LDA on r2SCAN+rVV10 geometries predicts that a vacuum-separated HfO2 (001) slab containing 6 cation planes and constructed from the non-centrosymmetric orthorhombic structure (space group Pca2_1) (polar axis c, 1×2 cell, with 2 × (OH⁻ added on the positive face and H⁺ added on the negative face), doped with 1 La for Hf and 1 interstitial H per 52 Å² cell, dopants in the outermost cation layer at the polarization's positive face) (remark: the same calculation in r2SCAN+rVV10 missed its lab check; includes a lasting rearrangement of the host) has a segregation energy from the film's middle (negative if favorable) of -1.449 eV per La. HSE06 ΔSCF on r2SCAN+rVV10 geometries predicts that a C atom (bonded to 3 H and C; one of 6 alike) of gaseous tris(acetylacetonato)gallium (Ga(acac)3) (isolated molecule) (remark: its lab check passed, but lacked some of these elements) has a core-level C 1s binding energy (from the vacuum level, calibrated to one measured line) of 290.47 eV and a core-level C 1s binding-energy shift (relative to C bonded to 4 H in gaseous CH4) of -0.37 eV. CCSD(T)//ωB97X-D3(BJ) gives the gas-phase dissociative electron attachment e⁻ + RuMe(CO) → Ru(CO)⁻ + CH3 (remark: not checked against measurements; some of this molecule's thresholds have a large triples correction; spin-contaminated) a thermochemical threshold energy at 0 K of 1.05 eV. DFT-r2SCAN predicts that an C atom in an interstitial site of the asymmetric 64° (8 -9 1 12)/(3 2 -5 -18) GB in hcp Ru (site ranked 66 of 106 from the most stable by a learned potential, 0.8 solute atoms per nm²) (remark: not checked against measurements) has a segregation energy from its most stable site in bulk Ru (negative if bound) of -0.63 eV. ωB97X-D3(BJ) predicts that the transition state of the gas-phase silylation IrCp(CO)2 + SiH4 → Ir(SiH3)(CO)2 + CpH (singlet path, step 2 of 2) has a Ir-C distance (bond that the reaction breaks) of 2.11 Å, a Ir-C Mayer bond order (bond that the reaction breaks) of 1.27, a H-Si distance (bond that the reaction breaks) of 2.80 Å, a H-Si Mayer bond order (bond that the reaction breaks) of 0.03, a Ir-Si distance (bond that the reaction forms) of 2.37 Å and a Ir-Si Mayer bond order (bond that the reaction forms) of 0.88. optB88-vdW//rev-vdW-DF2 gives the reaction AlH2F* → AlHF* + H* on Al-terminated Al3Ta(110) (remark: this method puts whole depositions too far uphill) a reaction energy (each species adsorbed separately) of 0.68 eV. rev-vdW-DF2 predicts that CH2 on Se's site in free-standing monolayer 2H-WSe2 (remark: a lower bound, as the guest's own compounds aren't counted; not checked against measurements) has a formation energy when neutral (W-rich, with C from graphite and H from H2 gas) of 0.97 eV and a formation energy when neutral (Se-rich, with C from graphite and H from H2 gas) of 1.71 eV. HSE06 on r2SCAN geometries gives an In atom (bonded to 5 O; to 6 O without the defect; 2.10 Å from the defect) at an O vacancy (charge +2; the missing O was bonded to 4 In; nearest metals In at 2.1 Å, In at 2.2 Å, In at 2.9 Å, In at 3.0 Å and In at 3.9 Å) in amorphous In2O3 (remark: such values missed their lab check, which had only other elements; a learned potential made the glass) a quadrupole coupling C_Q of ¹¹⁵In of 236 MHz. r2SCAN + harmonic transition-state theory predicts that interstitial B (B_i) diffusion in Al3Ti (I4/mmm) (in the fastest direction, within the (001) plane) (remark: not checked against measurements) has a log10 of the diffusivity in m²/s (100 °C) of -25.6, a log10 of the diffusivity in m²/s (400 °C) of -17.0, a log10 of the diffusivity in m²/s (800 °C) of -13.0, an activation energy of diffusion (Arrhenius slope at 400 °C) of 1.43 eV and a log10 of the diffusion prefactor D0 in m²/s (400 °C) of -6.3. RPBE on r2SCAN geometries predicts that vacancy-assisted diffusion of substitutional Cu on N sites in TaTiN2 (I41/amd) (an ordered alloy) (remark: the same calculation in r2SCAN missed its lab check; diffusion in real samples may be far faster) has an activation energy of diffusion with equilibrium vacancies (against N2) of 3.44 eV. r2SCAN+rVV10 gives zinc and titanium co-doped zinc blende AlN, 16.7 at.% Zn and 16.7 at.% Ti on the cation sublattice (stress-free, one quasi-random Al32Zn8Ti8N48 cell) a mean Bader charge of Al of 2.49 e, a mean Bader charge of Ti of 2.02 e, a mean Bader charge of Zn of 1.08 e and a mean Bader charge of N of -2.18 e. B3LYP-D4/C-PCM predicts that the first intermediate in the aqueous cleavage of the Si-Si bond of SiF2-Si on an edge of a ten-atom cage cut from silicon and capped with H, as on a (100) face (a cluster model of silicon) by OH⁻ (3 further explicit waters, etchant at 1 mol/L, associative path; at this point: adduct) has a Si-Si distance (bond to the leaving group) of 2.364 Å, a Si-O distance (new bond) of 1.698 Å and an angle between the new bond and the bond to the leaving group of 124 degrees. rev-vdW-DF2 gives NiCp(NO) adsorbed on Ni(111) a shortest bond from adsorbate Ni to surface Ni of 2.41 Å, a shortest bond from adsorbate N to surface Ni of 1.85 Å, a shortest bond from adsorbate O to surface Ni of 2.00 Å, a longest Ni-C bond length within the adsorbate of 2.14 Å, a longest C-C bond length within the adsorbate of 1.44 Å and a Ni-N bond length within the adsorbate of 1.82 Å. rev-vdW-DF2 gives Zr in place of one Si atom 4.4 Å below the Si-terminated tetragonal MoSi2(112) surface a height of Zr above the clean surface's top atoms of -3.89 Å, a displacement of Zr from the lattice site of 0.46 Å, a distance from Zr to the nearest Mo of 2.59 Å, a distance from Zr to the nearest Si of 2.68 Å, a Bader charge of Zr of 1.22 e and a largest displacement of a host atom of 0.54 Å. CCSD(T) with measured sublimation enthalpies and rev-vdW-DF2's formation energy of the solid predicts that the reaction 2 Rh(Me-amd)(CO)2(g) + 9 AlH3(N(CH3)3)(g) → Rh2Al9(s) + 2 CH3NC(CH3)NCH2(g) + 9 N(CH3)3(g) + 4 CO(g) + 29/2 H2(g) (Me-amd: N,N'-dimethylacetamidinate) has a reaction enthalpy at 298 K of -1.36 eV. RPBE ΔSCF on r2SCAN+rVV10 geometries predicts that a C atom (bonded to 3 H and I) of gaseous iodomethane (CH3I) (isolated molecule) has a core-level C 1s binding energy (from the vacuum level, calibrated to one measured line) of 291.54 eV and a core-level C 1s binding-energy shift (relative to C bonded to 4 H in gaseous CH4) of 0.70 eV. HSE06+D3(BJ) gives an O dangling bond backed by a single Hf near the interface of amorphous HfO2 deposited on monolayer WSe2 (1.3 Å into the amorphous HfO2 from interface 1) (remark: one site in one model; one charge is only metastable; this method missed its lab check; includes rebonding) a vertical level above valence band of monolayer WSe2 (charge 0 to -1) of 1.46 eV, a relaxation energy after the vertical transition (charge 0 to -1) of 1.50 eV and a mass-weighted displacement ΔQ between the charge states (0/-1) of 14.2 amu^½ Å. PBEsol ΔSCF on r2SCAN+rVV10 geometries predicts that an N atom (bonded to N and C, and to Al of the surface) of intact adsorbed benzotriazole on non-crystalline Al2O3 carrying 7.2 OH per nm² of surface (coverage 0.90 per nm²) (remark: its lab check passed, but had no case like this; one small patch, and a learned potential made the glass; the surface is metastable, as it has a lower form) has a core-level N 1s binding energy (from the vacuum level of the adsorbate-free surface, calibrated to one measured line) of 405.49 eV. LAK on r2SCAN geometries predicts that an In atom (bonded to 6 O; to 5 O without the defect; 2.68 Å from the defect) at interstitial H (charge -1; as a hydroxyl; nearest metals Zn at 2.4 Å, Zn at 2.4 Å, In at 2.6 Å, In at 2.7 Å and In at 2.9 Å) in non-crystalline In–Ga–Zn oxide with [In]:[Ga]:[Zn] = 3:1:2 (remark: such values missed their lab check, which had only other elements; a learned potential made the glass; the structure isn't a minimum in HSE06; it may ionize in a larger cell; metals trap two of the electrons, and in HSE06 such forms are almost never as stable as charge +1; includes a lasting rearrangement of the glass) has a quadrupole coupling C_Q of ¹¹⁵In of -158 MHz. DFT-r2SCAN predicts that RhSi (Pnma) (r2SCAN structure, axes b < a < c) has a mean Fermi velocity of 3.72 ×10⁵ m/s. rev-vdW-DF2 predicts that the reaction Ir(EtCp)* + O* → Ir* + cyclo[C(CH2CH3)(O)CHCHCHCH]* on Ir(211) (remark: this method missed its lab check; the saddle is only one stage's, and another may be higher; DFT didn't follow the whole path) has an activation barrier from the separately adsorbed reactants of 2.79 eV. rev-vdW-DF2 predicts that atomic Ru adsorbed on Al-terminated RuAl(100) precovered with 9.3 Al per nm² (1.07 nm² cell) has a shortest bond from adsorbate Ru to surface Al of 2.51 Å and a shortest bond from adsorbate Ru to surface Ru of 3.07 Å. ωB97M-V without VV10//ωB97X-D3(BJ) gives gaseous AlMe(SMe) (name: (methanethiolato)(methyl)aluminium) (remark: not checked against measurements) a mean static electronic polarizability of 13.3 Å³. HSE06-D3(BJ)//r2SCAN+rVV10 gives the reaction C (adatom) + Si (top layer) → C (top layer) + Si (adatom) (an adatom's exchange into the top layer) on adsorbate-free Si0.5Ge0.5(001)-(2×1) with its in-plane lattice constrained to that of Si (−2.0%) (2.36 nm² cell) (remark: not checked against measurements; one random arrangement of the alloy) a reaction energy of -0.38 eV.